1. KVS$_{2}$O$_{8}$ (R-3, #148), neutral O self-interstitial, 36 atoms per supercell: GGA-PBEsol maximum displacement of a host atom from its unrelaxed position 2.126 angstrom
2. K2Li3AgV2O8 (P-4): HSE theoretical electronic band gap 4.33 eV
3. TaSn$_{2}$S$_{4}$Se$_{2}$ (P-3m1, #164), neutral Ta vacancy defect, pure-element reservoirs, 36-atom supercell: r²SCAN+D3(BJ)-ATM+SOC (remark: doubtful: it includes the strain energy of another functional's geometry) formation energy 3.54 eV
4. Cd$_{5}$HgTe$_{6}$ (C2, #5): GGA-PBEsol mean atomic volume 34.2 Å³ per atom